Calculated properties

| Crystal | Space group | Functional | Result |
|---|---|---|---|
| Ca2TaN3 | Cmc21 | r2SCAN | electron m* (∥ c) 0.88 mₑ; electron m* (∥ a) 1.4 mₑ; electron effective mass along b 3.0 mₑ |
| KCd2MnBr8 | P-1, No. 2 | r²SCAN+U+rVV10 | electron mass 18° off the [1−11] direction 1.6 mₑ; electron mass 12° off the [110] direction 9.0 mₑ; electron mass 9° off the [1−1−1] direction 24 mₑ |
| LiMn4O8 | P212121 | r²SCAN+U | electron m* (∥ c) 3.2 mₑ; electron m* (∥ a) 4.8 mₑ; electron effective mass along b 5.7 mₑ |
| Co3PaO6 | P-1, No. 2 | r²SCAN+U | me* (16° from [001]) 1.1 mₑ; electron mass 11° off the [11−1] direction 2.8 mₑ; electron mass 8° off the [1−10] direction 23 mₑ |
| MgS2O7 | P-1 | r2SCAN | effective electron mass at 20° to the b* axis 0.51 mₑ; me* (8° from [001]) 0.71 mₑ; electron mass 23° off the a-axis 0.74 mₑ |
| La3GdN4 | P1, No. 1 | r2SCAN | effective electron mass m*e (∥ [111]) 0.44 mₑ; effective electron mass m*e (∥ [1−10]) 1.1 mₑ; effective electron mass m*e (∥ [11−1]) 3.6 mₑ |
| Eu(OH)Cl | P6_3mc, No. 186 | r2SCAN | effective mass of electrons in the (001) plane 0.44 mₑ; electron m* (∥ c) 0.46 mₑ |
| BaYAuTe2Se | Cmcm, No. 63 | r²SCAN+rVV10 | electron m* (∥ a) 0.38 mₑ; electron m* (∥ c) 0.92 mₑ; electron effective mass along b 1.1 mₑ |
| YVO4 | P4/nbm, No. 125 | r2SCAN | effective mass of electrons in the (001) plane 1.7 mₑ; electron m* (∥ c) 1.2 mₑ |
| Na3SrEu2BiSb2 | Amm2, No. 38 | r²SCAN+rVV10 | electron m* (∥ a) 0.093 mₑ; electron m* (∥ c) 0.96 mₑ; electron effective mass along b 2.6 mₑ |
| LaY3Sc4O12 | Pm, No. 6 | r2SCAN | electron mass 9° off the [101] direction 1.6 mₑ; electron effective mass along b 1.8 mₑ; electron mass 12° off the [10−1] direction 12 mₑ |
| Li3Sc3ZrS8 | R-3m, No. 166 | r2SCAN | effective mass of electrons in the (001) plane 0.66 mₑ; electron m* (∥ c) 1.1 mₑ |
| Ba7Ti2Nb4O21 | R-3m, No. 166 | r2SCAN | effective mass of electrons in the (001) plane 1.3 mₑ |
| Bi2NiMnO6 | P21/c | r²SCAN+U | electron effective mass at 21° from the normal to the bc plane 0.59 mₑ; electron effective mass along b 0.70 mₑ; me* (21° from [001]) 1.0 mₑ |
| SbSeBr | Pnma | r²SCAN+rVV10 | electron effective mass along b 0.24 mₑ; electron m* (∥ c) 0.43 mₑ; electron m* (∥ a) 0.69 mₑ |
| Hf2ZrN4 | Cmcm | r2SCAN | electron m* (∥ a) 0.33 mₑ; electron effective mass along b 0.46 mₑ; electron m* (∥ c) 0.52 mₑ |
| Rb3NpSb3Se8 | R-3m, No. 166 | r²SCAN+rVV10 | effective mass of electrons in the (001) plane 6.0 mₑ; electron m* (∥ c) 18 mₑ |
| SrMg2FeH8 | P-3m1, No. 164 | r2SCAN | effective mass of electrons in the (001) plane 0.86 mₑ; electron m* (∥ c) 0.70 mₑ |
| Li4Sc3PuSe8 | R-3m, No. 166 | r2SCAN | effective mass of electrons in the (001) plane 3.5 mₑ; electron m* (∥ c) 15 mₑ |
| Li3Pu2Br8 | P-1 | r²SCAN+rVV10 | electron effective mass me* (4° off the b-axis) 48 mₑ |
| La3YTe6 | Pnnm, No. 58 | r²SCAN+rVV10 | electron m* (∥ c) 0.29 mₑ; electron effective mass along b 0.46 mₑ; electron m* (∥ a) 0.61 mₑ |
| Na2LaReN4 | Pmn21 | r2SCAN | electron m* (∥ c) 1.9 mₑ; electron m* (∥ a) 2.6 mₑ; electron effective mass along b 3.1 mₑ |
| Na2CoGeO4 | Pc, No. 7 | r²SCAN+U | electron effective mass along b 0.38 mₑ; electron mass 11° off the a-axis 0.40 mₑ; effective mass of electrons at an angle of 11° to the normal of the ab plane 0.41 mₑ |
| Tl3Ba2PaS6 | C2/m, No. 12 | r²SCAN+rVV10 | electron mass 5° off the a-axis 13 mₑ; electron effective mass along b 15 mₑ |
| monoclinic LaPO4 | - | r2SCAN | electron effective mass along b 26 mₑ; electron mass 7° off the a-axis 30 mₑ |
| CsLi3Np2S6 | C2/m, No. 12 | r²SCAN+rVV10 | electron effective mass along b 5.0 mₑ; electron m* (∥ a) 14 mₑ |
| Cs6NiSi2S8 | P-1 | r²SCAN+rVV10 | electron mass 4° off the [1−10] direction 1.1 mₑ; me* (12° from [001]) 3.3 mₑ; electron mass 14° off the [110] direction 37 mₑ |
| Ce2US6 | Immm, No. 71 | r2SCAN | electron m* (∥ c) 10 mₑ; electron m* (∥ a) 18 mₑ; electron effective mass along b 22 mₑ |
| C13H17BCl2N2 | Cc, No. 9 | r²SCAN+rVV10 | me* (6° from [001]) 5.1 mₑ; electron effective mass along b 5.8 mₑ; electron effective mass at 6° from the normal to the bc plane 15 mₑ |
| RbTl2I3 | I4/mmm, No. 139 | r²SCAN+rVV10 | effective mass of electrons in the (001) plane 0.30 mₑ; electron m* (∥ c) 1.7 mₑ |
| CaMg3SiN4 | I4_1/a, No. 88 | r2SCAN | effective mass of electrons in the (001) plane 0.37 mₑ; electron m* (∥ c) 0.39 mₑ |
| CaC2O4·H2O | P2_1/c, No. 14 | r²SCAN+rVV10 | electron effective mass along b 3.1 mₑ; electron m* (∥ a) 5.5 mₑ; me* (⊥ ab) 42 mₑ |